Calculated properties

Compound, Space group, System, Method, Δω_harm (¹¹B→¹⁰B at defect B) [cm⁻¹]
diamond cubic Si, "Fd-3m, No. 227", "(B_Si + V_Si) complex, charge +1, C3v symmetry, local vibrational mode: the only one, 2-fold degenerate", DFT-r2SCAN, 26.4